Simulation summary

When Zr4GaGe [P4/mcc] is calculated with r2SCAN meta-GGA, the CIELAB lightness is 75, the CIELAB a* (+ red, − green) is 0.00, the colour coordinate b* is 0.00 and the metric chroma C*ab is 1.
We ran r2SCAN meta-GGA on Ca2Pd7GaP3 [I-4m2, #119] and found that its CIELAB lightness is 77, its CIELAB a* (+ red, − green) is -3, its colour coordinate b* is 6 and its metric chroma C*ab is 6.
We ran r2SCAN meta-GGA on TiNbVIr [F-43m, #216] and found that its CIELAB lightness is 84, its CIELAB a* (+ red, − green) is -2, its colour coordinate b* is -1 and its metric chroma C*ab is 3.
When SrIrAl5 [P4/mmm, #123] is calculated with r2SCAN meta-GGA, the CIELAB lightness is 80, the CIELAB a* (+ red, − green) is 2, the colour coordinate b* is 5 and the metric chroma C*ab is 5.